First-principles data

W<sub>2</sub>RhB<sub>2</sub> in No. 127 | r²SCAN | W 5d electron count per atom (filled states): 4.8 | occupied W 5d band centre relative to E<sub>F</sub>: -3.63 eV | Rh 4d electron count per atom (filled states): 8.0 | occupied Rh 4d band centre relative to E<sub>F</sub>: -4.13 eV | B 2p electron count per atom (filled states): 2.6 | occupied B 2p band centre relative to E<sub>F</sub>: -5.12 eV
RbInP2Se6 in P-1 | r²SCAN+rVV10 | Se 4p electron count per atom (filled states): 4.5 | normalized first moment of the occupied Se 4p projected density of states about the VBM: -2.21 eV